DFT results

Crystal	Space group	Case	Method	Remark	Result
isolated MgO(110) slab of 10 cation planes built from the B1 (Fm-3m) phase	-	2×2 cell, with 2 × (O replaced by 2 F) on each face per 50 Å² cell	r²SCAN+rVV10	the same calculation in HSE06 missed its lab check; the k-mesh can miss a band edge	ionisation energy I from bulk E_v (mean of top and bottom faces) 7.67 eV
a-InGaZnO4 obtained at a quenching rate of 270 K ps⁻¹	-	O atom (bonded to 3 In and 1 Ga; 3.56 Å from the defect) at an O vacancy (charge +2; the missing O was bonded to 1 In, 1 Ga and 2 Zn; nearest metals In at 2.4 Å, Zn at 2.4 Å, Ga at 2.6 Å, Zn at 3.0 Å and Zn at 3.2 Å)	HSE06 on r²SCAN geometries	such values missed their lab check; a learned potential made the glass	C_Q (e²qQ/h) of ¹⁷O -2.44 MHz
the Σ53 (950)[001] symmetric tilt grain boundary in bcc W	-	-	DFT-r2SCAN	-	maximum interstitial hole radius (hole center to nearest nucleus) 2.13 Å
HfO2 in the polar orthorhombic Pca2_1 structure with Al replacing 12.5% and Ge replacing 6.25% of the cations, charge-balanced by vacancies on 3.12% of the O sites	-	mechanically free, single Hf26Al4Ge2O62 SQS, monodomain, long axis as 1, polarization as 3, sign of P taken from the fluorite reference	DFT-HSE06	not checked against measurements; the polar phase is strongly distorted	piezoelectric tensor element e33 -1.05 C m⁻²; piezoelectric tensor element e31 -1.55 C m⁻²; piezoelectric tensor element e32 -1.10 C m⁻²; piezoelectric tensor element e15 -0.47 C m⁻²; piezoelectric tensor element e24 0.18 C m⁻²
oxidative attack of HO2⁻ on the Si–Si bond of the Si(SiH3)F2–SiH3 cluster model of Si in water	-	stepwise oxidation mechanism, 3 additional explicit waters, etchant concentration 1 mol/L	DLPNO-CCSD(T)/CBS//B3LYP-D4 plus ωB97M-V/SMD solvation	this method missed its lab check; no saddle was found, so a constrained structure stands in for it	first transition-state free energy referenced to the reactants at infinite separation (silicon–oxygen bond formation, 25 °C) 25.2 kJ mol⁻¹
aqueous conversion of [YF2(H2O)6]⁺ (square antiprismatic, singlet) to [YF2(H2O)7]⁺ (tricapped trigonal prismatic, singlet)	-	reaction balanced with liquid water	ωB97M-V/SMD//B3LYP-D4 with 12 explicit outer waters and a learned potential's vibrations	not checked against measurements; unsure by about 10 kJ/mol	ΔG° at 25 °C 16.0 kJ mol⁻¹
wurtzite AlN doped with Sc (16.7% of all cation sites), with the dopants filling adjacent c-planes in sequence	-	stress-free Al40Sc8N48 supercell, coherent polarization reversal via the layered hexagonal structure	DFT-r2SCAN	not checked against measurements	polarization switching barrier 168.1 meV per formula unit; ΔE between final and initial polarization states, E_final − E_initial, with dopants kept on their original sites -0.1 meV per formula unit
F_O defect in a-In-Ga-Zn-O with a cation ratio of In:Ga:Zn = 4:1:1	-	mean value over the sites	HSE06 (relaxed in HSE06)	a learned potential made the glass; not checked against measurements; some sites trap no further electrons; some of its traps are shallow in r2SCAN, and may ionise in a larger cell	transition level ε(−1/+1) measured down from the CBM -1.16 eV
single gas-phase pair of neutral Sc and Rh atoms	-	lowest state found, a positive value means Rh is the positive end of the dipole	scalar-relativistic r²SCAN	-	dipole moment at a separation of 1.2 Å -4.05 D; dipole moment at a separation of 1.3 Å -3.72 D; dipole moment at a separation of 1.4 Å -3.28 D; dipole moment at a separation of 1.5 Å -2.78 D; dipole moment at a separation of 1.6 Å -2.58 D; dipole moment at a separation of 1.8 Å -2.30 D
amorphous In-Ga-Zn oxide (In:Ga:Zn = 2:1:2)	-	metal atom (of those within 4 Å) whose 1s level changes most at an O vacancy (charge +2)	r²SCAN ΔSCF	not checked against measurements; a learned potential made the glass; without the cell's charged background, about 0.2 eV higher per unit of positive charge; some sites include a lasting rearrangement of the glass	In 3d BE shift vs. the defect-free film's In mean (average of 9 In sites) 0.52 eV; minimum In 3d core-level shift (CLS) across 9 In sites, referenced to the mean In binding energy in the defect-free film 0.14 eV; In 3d core-level binding energy shift relative to the In average in the defect-free film (maximum over 9 sites where the atom is In) 0.79 eV; mean In 3d core-level binding-energy shift over the 3 sites bonded to 4 O (relative to the In mean in the defect-free film) 0.55 eV; mean In 3d core-level binding-energy shift over the 4 sites bonded to 5 O (relative to the In mean in the defect-free film) 0.49 eV; Zn 2p BE shift vs. the defect-free film's Zn mean (average of 5 Zn sites) -0.02 eV
Al2Cu	No. 140	Sn diffusion by exchange with a vacancy, replacing aluminum, with an aluminum-site vacancy as its partner	optB86b-vdW on r²SCAN geometries	not checked against measurements	solute–vacancy binding enthalpy at 0 K (positive when the pair is bound) 0.27 eV
Mn segregated at the fcc Cu Σ5 (310)[001] symmetric tilt GB	-	sitting substitutionally on Cu positions, solute excess counted as 2.47 solute atoms per nm²	r²SCAN + Landauer transport	this method missed its lab check on pure metals' clean boundaries; the functionals differ widely on the added resistance; what a magnetic solute adds depends strongly on the functional; may not be converged	excess specific resistance relative to the clean boundary 0.027 fΩ m²; area-normalized resistance 0.180 fΩ m²; average probability of electron reflection 17.1 %; Landauer conductance divided by cross-sectional area 0.9480 ×10¹⁵ S/m²
MoOBr4(ads) on the mixed Mo–Si termination of tetragonal MoSi2(110)	-	-	detailed balance with unit sticking on r²SCAN+rVV10//rev-vdW-DF2	the same calculation in rev-vdW-DF2 missed its lab check on binding energies	log10 k_des (s⁻¹) at 200 °C -43.1; log10 k_des (s⁻¹) at 300 °C -32.5; log10 k_des (s⁻¹) at 400 °C -25.1
Mo(110) surface reaction AlH3(N(CH3)3) → AlH3 + N(CH3)3 (all species adsorbed)	-	-	r²SCAN+rVV10//rev-vdW-DF2	this method puts whole depositions too far uphill	Δ_rE for separately adsorbed species 0.66 eV
amorphous In-Zn oxide (In:Zn = 1:1)	-	O atom (bonded to 1 In and 2 Zn; 3.48 Å from the defect) at an O vacancy (charge +2; the missing O was bonded to 1 In and 3 Zn; nearest metals Zn at 2.0 Å, Zn at 2.2 Å, Zn at 2.5 Å, In at 2.6 Å and Zn at 3.4 Å)	LAK on r²SCAN geometries	such values missed their lab check; a learned potential made the glass	C_Q (e²qQ/h) of ¹⁷O 3.31 MHz
the aqueous cleavage of the Si-N bond of Si(NH2)2F-NHSiH3 (a cluster model of silicon nitride) by F⁻	-	1 further explicit water, etchant at 1 mol/L, associative path	B3LYP-D4/C-PCM	this method missed its lab check; with so few waters the separated reactants lie too high, so the etchant seems too reactive; ωB97M-V's Si-N barriers are far below those from measured etch rates	free energy rise between the two structures that determine the ωB97M-V barrier (25 °C) 84.5 kJ mol⁻¹